First-principles data

| Compound | Space group | Case | Method | Formation enthalpy [eV] |
|---|---|---|---|---|
| Si3GeSn2 | P3m1 | neutral missing tin atom (V(Sn)) (site 2 of 2), 24-atom cell, from the pure elements | PET-OMAD-S (machine-learned potential) | -0.08 |